Computed values

At the r2SCAN level, an O atom (neighbours Ga at 1.82 Å (which has 4 O), Zn at 1.97 Å (4 O), In at 2.12 Å (5 O); 4.28 Å from the defect) at an O vacancy holding one H (charge 0; as H on metal; the missing O was bonded to 1 In, 2 Ga and 1 Zn; nearest metals Ga at 1.8 Å, Zn at 2.1 Å, In at 2.3 Å, Ga at 2.4 Å and In at 3.3 Å) in InGaZnO4 in the amorphous phase (remark: a learned potential made the glass; it may ionize in a larger cell; this form is never the stable one in HSE06) shows a local s spin magnetization inside the PAW sphere of 0.006 electrons and a p spin population ρ_p inside the atom's PAW sphere of 0.045 electrons.